Mo2Ru in Fd-3m by HSE06 hybrid DFT → density of states within about 0.4 eV of the Fermi level 0.546 states/eV per atom, highest zone-centre vibration of the computed cell 378.4 cm⁻¹